First-principles data

When the corundum-type Ga2O3(01−12)/Re(0001) interface is calculated with r2SCAN+rVV10 (remark: this method failed a lab check: a work of adhesion's change between two substrates), the interfacial cleavage energy is 1.96 J/m2, the W_ad (capped at 2γ_metal) is 1.96 J/m2 and the contact angle is 113 deg.

When Pmn21 Cu3PSe4(010) on P-3m1 CaMg2As2(0001) is calculated with r2SCAN+rVV10, the work of separation (WoS) is 0.709 J/m2, the shortest nearest-neighbour distance across the interface is 2.25 Å and the interface dipole is 0.700 eV.

When the LaOBr(001)/Bi(0001) interface is calculated with r2SCAN+rVV10 (remark: this method failed a lab check: a work of adhesion's change between two substrates), the interfacial cleavage energy is 0.260 J/m2.

We ran r2SCAN+rVV10 with HSE06 band edges on an Os(0001) contact to single-layer MoSe2 (remark: this method failed a lab check: a barrier's change between two contacts, against spectra) and found that its electron Schottky barrier is 0.840 eV and its hole Schottky barrier is 0.965 eV.

We ran r2SCAN+rVV10 on the NaF(110)/NiAl(110) interface and found that its interfacial spacing d is 2.34 Å.

We ran r2SCAN+rVV10 with HSE06 band edges on Imma Zn2SnO4(101) [spinel (111)] on top of P21/m V2O5(001) and found that its valence-band offset (Zn2SnO4 minus V2O5) is 1.41 eV and its conduction-band offset (Zn2SnO4 minus V2O5) is 1.39 eV.

We ran DFT-r2SCAN on a Hf contact to SiGe(100) and found that its interface energy per unit area is -1.05 J/m2.

When tetragonal Al5Ni2Ta in I4/mmm is calculated with DFT-r2SCAN, the mean atomic volume is 14 Å³ per atom.

When a P4/mmm MnPt(110) contact to Pnma MoO3(100) is calculated with r2SCAN+rVV10 with HSE06 band edges (remark: this method failed a lab check: a barrier's change between two metals on one substrate), the electron Schottky barrier is 0.278 eV and the hole Schottky barrier is 2.92 eV.

We ran r2SCAN with HSE06 band edges on the HfW/a-ZrO2 interface (remark: a learned potential made the glass; doubtful) and found that its hole Schottky barrier is 4.21 eV.

When 1L-SnS/1L-GaS is calculated with r2SCAN+rVV10 with HSE06 band edges, the conduction-band offset (SnS minus GaS) is 0.566 eV.

We ran r2SCAN+rVV10 with HSE06 band edges on In2Se3-down on SnSe2 (remark: unreliable, as it has next to no gap) and found that its conduction-band offset (In2Se3-down minus SnSe2) is 1.01 eV.

When a Fm-3m Rh(111)/R-3m Sr3P2O8(0001) junction is calculated with r2SCAN+rVV10, the shortest nearest-neighbour distance across the interface is 2.77 Å and the interface dipole is 2.65 eV.

When I-42m Cu2CdSiTe4(110) on top of P63/mmc WSe2(0001) is calculated with r2SCAN+rVV10 with HSE06 band edges, the valence-band offset (Cu2CdSiTe4 minus WSe2) is 0.372 eV and the conduction-band offset (Cu2CdSiTe4 minus WSe2) is 0.0963 eV.

When a Fm-3m CdO(100)/C2/c ZnSiO3(110) junction is calculated with r2SCAN+rVV10, the work of separation (WoS) is 0.875 J/m2, the shortest nearest-neighbour distance across the interface is 1.99 Å and the interface dipole is -1.51 eV.

When GaAs/MgSe, pseudomorphic on In0.32Ga0.68As(110) is calculated with HSE06 + SOC (remark: this method failed a lab check: barrier for electrons), the conduction-band offset (MgSe minus GaAs) is 0.765 eV.

When a C2/m NbAs2(001)/P42/mnm RuO2(100) junction, lattice match 4 is calculated with r2SCAN+rVV10, the work of separation (WoS) is 3.23 J/m2, the shortest nearest-neighbour distance across the interface is 1.84 Å and the work function of NbAs2 minus that of RuO2 is -1.80 eV.

When a Cm ScAl3N4(010) [wurtzite (11-20)]/P63/mmc MoSe2(0001) junction is calculated with r2SCAN+rVV10, the work of separation (WoS) is 0.431 J/m2, the shortest nearest-neighbour distance across the interface is 3.02 Å and the interface dipole is -0.181 eV.

When P-6m2 MoP(10-10) on P2/c ScTaO4(010) is calculated with r2SCAN+rVV10 with HSE06 band edges (remark: this method failed a lab check: a barrier's change between two metals on one substrate), the electron Schottky barrier is 1.78 eV and the hole Schottky barrier is 4.01 eV.

Measurements on In2Ge2O7 (C2/m) find a band gap of 4.43 eV. When pyrochlore indium germanate is calculated with HSE06 with spin-orbit coupling, the calculated energy band gap is 3.1 eV.

When C2/c LaNbO4(22-1) on R-3m RbLuS2(0001) is calculated with r2SCAN+rVV10 with HSE06 band edges, the valence-band offset (LaNbO4 minus RbLuS2) is -4.53 eV and the conduction-band offset (LaNbO4 minus RbLuS2) is -2.50 eV.

In experiments on SiTe (amorphous), the optical gap is 1.24 eV (mobility edge to mobility edge transition, pump-probe reflectivity). When rhombohedral silicon monotelluride in R3m is calculated with DFT-HSE06, the calculated direct gap E_g^dir is 0.37 eV and the calculated band gap in the presence of spin-orbit coupling is 0.08 eV.

When a F-43m ScPtSb(100)/I-43m Ca4Al6O13(100) junction is calculated with r2SCAN+rVV10, the work of separation (WoS) is 1.22 J/m2, the shortest nearest-neighbour distance across the interface is 1.97 Å and the interface dipole is 1.74 eV.

When Pnma BaCO3(100) on P63/mmc MoTe2(0001), fit 2 is calculated with r2SCAN+rVV10 with HSE06 band edges, the valence-band offset (BaCO3 minus MoTe2) is -1.73 eV and the conduction-band offset (BaCO3 minus MoTe2) is 3.33 eV.

When I-42d CuAlS2(110) on Fm-3m KBr(110) is calculated with r2SCAN+rVV10, the work of separation (WoS) is 0.406 J/m2, the shortest nearest-neighbour distance across the interface is 2.37 Å and the interface dipole is 1.41 eV.

We ran r2SCAN+rVV10 on a P63/mmc Mg(10-11)/Pnma Ca2Ge(001) junction and found that its shortest nearest-neighbour distance across the interface is 2.83 Å and its interface dipole is 1.48 eV.

We ran r2SCAN+rVV10 on 1L-YOI/1L-In2Se3-oct and found that its interlayer binding energy per unit area is 11.3 meV/Å^2, its vdW gap width is 3.67 Å and its interface dipole is -0.110 eV.

We ran r2SCAN+rVV10 on the Sn-terminated Ti2SnC(0001)/Cr(110) interface and found that its interfacial cleavage energy is 3.23 J/m2, its W_ad (capped at 2γ_metal) is 3.23 J/m2, its contact angle is 88.2 deg and its interfacial spacing d is 2.38 Å.

When R-3m KLuS2(10-14) on top of P63/mmc WSe2(0001), lattice match 2 is calculated with r2SCAN+rVV10 with HSE06 band edges, the valence-band offset (KLuS2 minus WSe2) is -0.395 eV and the conduction-band offset (KLuS2 minus WSe2) is 1.47 eV.

When R3m MoS2(0001) on C2/c Ta2O5(100) is calculated with r2SCAN+rVV10, the work of separation (WoS) is 0.391 J/m2, the shortest nearest-neighbour distance across the interface is 2.98 Å and the interface dipole is -0.216 eV.

When I4/mmm Ba4As2O(001) on R-3m NaN3(01-12) is calculated with r2SCAN+rVV10, the work of separation (WoS) is 0.358 J/m2, the shortest nearest-neighbour distance across the interface is 3.03 Å and the interface dipole is 0.266 eV.

We ran r2SCAN+rVV10 with HSE06 band edges on Pnma GeS(100) on P-6m2 GaSe(0001) and found that its valence-band offset (GeS minus GaSe) is 0.351 eV and its conduction-band offset (GeS minus GaSe) is 0.259 eV.